DFT results

At the harmonic transition-state theory on r2SCAN+rVV10//rev-vdW-DF2 level, the bond scission of adsorbed HCN that gives CH* and N* on ruthenium (10-15) (remark: the same calculation in rev-vdW-DF2 missed its lab check on barriers) shows a log10 of the forward rate constant in s⁻¹ at 200 °C of 3.9, a log10 of the forward rate constant in s⁻¹ at 300 °C of 5.5, a log10 of the forward rate constant in s⁻¹ at 400 °C of 6.6, a log10(k_rev/s⁻¹) at 300 °C, per site at unit coverages of 0.5 and a log10 of the reaction probability per incident gas molecule at 300 °C of 0.0.
According to harmonic transition-state theory on optB88-vdW//rev-vdW-DF2, dissociation of adsorbed SiCl3 into adsorbed SiCl2 and an adsorbed Cl atom on Si-terminated IrSi(011) (axes b < a < c) (remark: the same calculation in rev-vdW-DF2 missed its lab check on barriers) has a log10 of the forward rate constant in s⁻¹ at 200 °C of 12.5, a log10 of the forward rate constant in s⁻¹ at 300 °C of 12.5, a log10 of the forward rate constant in s⁻¹ at 400 °C of 12.5 and a log10(k_rev/s⁻¹) at 300 °C, per site at unit coverages of 6.6.
According to harmonic transition-state theory on optB88-vdW//rev-vdW-DF2, N2* dissociation to 2 N* on Rh(111) pre-covered with 11.9 F atoms/nm² (1.01 nm² of surface per periodic cell) (remark: the same calculation in rev-vdW-DF2 missed its lab check on clean surfaces' barriers; the layer rearranges into a higher form than its reference, and a lower one may exist) has a log10 of the forward rate constant in s⁻¹ at 200 °C of -38.0, a log10 of the forward rate constant in s⁻¹ at 300 °C of -29.3, a log10 of the forward rate constant in s⁻¹ at 400 °C of -23.2, a log10(k_rev/s⁻¹) at 300 °C, per site at unit coverages of -15.2 and a log10 of the reactive uptake coefficient at 300 °C, excluding site blocking by the layer of -40.8.
According to harmonic transition-state theory on RPBE//rev-vdW-DF2, the reaction TiF4* + SiCl3* → TiF3* + SiCl3F* on Si-terminated C54-TiSi2(111) (remark: a lower path, on which other bonds change too, may exist; further bonds break past the saddle) has a common logarithm of the rate constant of the forward reaction in s⁻¹ per site, at 200 °C and unit coverages of -13.2, a common logarithm of the rate constant of the forward reaction in s⁻¹ per site, at 300 °C and unit coverages of -9.1, a common logarithm of the rate constant of the forward reaction in s⁻¹ per site, at 400 °C and unit coverages of -6.2 and a log10(k_rev/s⁻¹) at 300 °C, per site at unit coverages of -7.1.
According to harmonic transition-state theory on rev-vdW-DF2, COH* → CO* + H* on Al/Sc-terminated Al3Sc(111) (remark: this method missed its lab check on barriers) has a log10 of the forward rate constant in s⁻¹ at 200 °C of 8.8, a log10 of the forward rate constant in s⁻¹ at 300 °C of 9.6, a log10 of the forward rate constant in s⁻¹ at 400 °C of 10.1 and a log10(k_rev/s⁻¹) at 300 °C, per site at unit coverages of -1.6.
At the harmonic transition-state theory on RPBE//rev-vdW-DF2 level, surface decomposition of N(CH3)3* to CH3N(CH2)CH3* + H* on the Al termination of Al3Ti(110) shows a log10 of the forward rate constant in s⁻¹ at 200 °C of -3.8, a log10 of the forward rate constant in s⁻¹ at 300 °C of -0.9, a log10 of the forward rate constant in s⁻¹ at 400 °C of 1.2 and a log10 of the reaction probability per incident gas molecule at 300 °C of -15.9.
At the harmonic transition-state theory on rev-vdW-DF2 level, the reaction Al(CH3CH(CH2)CH3)2* + Ti(N(CH3)2)2Cl2* → Al(CH3CH(CH2)CH3)2Cl* + Ti(N(CH3)2)2Cl* on Al-terminated γ-TiAl(110) (remark: this method missed its lab check on barriers) shows a common logarithm of the rate constant of the forward reaction in s⁻¹ per site, at 200 °C and unit coverages of 7.3, a common logarithm of the rate constant of the forward reaction in s⁻¹ per site, at 300 °C and unit coverages of 8.3, a common logarithm of the rate constant of the forward reaction in s⁻¹ per site, at 400 °C and unit coverages of 9.1 and a log10(k_rev/s⁻¹) at 300 °C, per site at unit coverages of 7.8.
At the harmonic transition-state theory on r2SCAN+rVV10//rev-vdW-DF2 level, the reaction Ni(Cp)* → Ni* + (Cp)* on Ni-terminated δ-Ni2Si(100) (axes b < a < c) (remark: the same calculation in rev-vdW-DF2 missed its lab check on barriers; the saddle has no imaginary mode on a rigid slab) shows a log10 of the forward rate constant in s⁻¹ at 200 °C of 6.0, a log10 of the forward rate constant in s⁻¹ at 300 °C of 7.3, a log10 of the forward rate constant in s⁻¹ at 400 °C of 8.2 and a log10(k_rev/s⁻¹) at 300 °C, per site at unit coverages of 10.9.